Computed values

LaNbO4 [I41/a], (001) surface
functional: r2SCAN meta-GGA
semilocal electron affinity: 2.67 eV
semilocal ionisation energy: 7.34 eV